{"formula": "YMg4Au5", "sg": "P4/mmm, no. 123", "xc": "r2SCAN", "resistivity times mean free path along worst axis [×10⁻¹⁶ Ω m²]": 13.1}
{"formula": "BiSn4Te7", "sg": "P-3m1, no. 164", "xc": "r2SCAN+rVV10", "resistivity times mean free path along worst axis [×10⁻¹⁶ Ω m²]": 57.4}
{"formula": "CeFeGe3", "sg": "I4mm, no. 107", "xc": "r2SCAN", "resistivity times mean free path along worst axis [×10⁻¹⁶ Ω m²]": 31.3, "spin polarisation of current [%]": 63}
{"formula": "Th2Fe17", "sg": "R-3m, no. 166", "xc": "r2SCAN", "resistivity times mean free path along worst axis [×10⁻¹⁶ Ω m²]": 23.1, "spin polarisation of current [%]": 69}
{"formula": "La4MgAl2", "sg": "R-3m, no. 166", "xc": "r2SCAN", "resistivity times mean free path along worst axis [×10⁻¹⁶ Ω m²]": 24.0}
{"formula": "La4Ni2Ag", "sg": "Cmcm, no. 63", "xc": "r2SCAN", "resistivity times mean free path along worst axis [×10⁻¹⁶ Ω m²]": 37.0}
{"formula": "Ba2Pd4AuBi3", "sg": "P-4m2, no. 115", "xc": "r2SCAN+rVV10", "resistivity times mean free path along worst axis [×10⁻¹⁶ Ω m²]": 41.2}
{"formula": "La2Rh5SnB2", "sg": "P4/mbm", "xc": "r2SCAN", "resistivity times mean free path along worst axis [×10⁻¹⁶ Ω m²]": 34.9}
{"formula": "ScTiMo2C3", "sg": "Cm, no. 8", "xc": "r2SCAN", "resistivity times mean free path along worst axis [×10⁻¹⁶ Ω m²]": 18.1}
{"formula": "Pt5Al2Si", "sg": "Pbam, no. 55", "xc": "r2SCAN", "resistivity times mean free path along worst axis [×10⁻¹⁶ Ω m²]": 18.5}
{"formula": "Sc6CrSb2", "sg": "P-62m, no. 189", "xc": "r2SCAN", "resistivity times mean free path along worst axis [×10⁻¹⁶ Ω m²]": 103, "spin polarisation of current [%]": 9}
{"formula": "Sc3MnRh4", "sg": "R-3m, no. 166", "xc": "r2SCAN", "resistivity times mean free path along worst axis [×10⁻¹⁶ Ω m²]": 20.4, "spin polarisation of current [%]": 9}
{"formula": "Pd5Pt2Cu4", "sg": "C2/m", "xc": "r2SCAN", "resistivity times mean free path along worst axis [×10⁻¹⁶ Ω m²]": 17.2}
{"formula": "Y2Ag2Zn15", "sg": "R-3m, no. 166", "xc": "r2SCAN", "resistivity times mean free path along worst axis [×10⁻¹⁶ Ω m²]": 19.2}
{"formula": "YCo2Al2", "sg": "I4/mmm", "xc": "r2SCAN", "resistivity times mean free path along worst axis [×10⁻¹⁶ Ω m²]": 595}
{"formula": "Ta5VSb2", "sg": "P-4m2, no. 115", "xc": "r2SCAN", "resistivity times mean free path along worst axis [×10⁻¹⁶ Ω m²]": 32.5}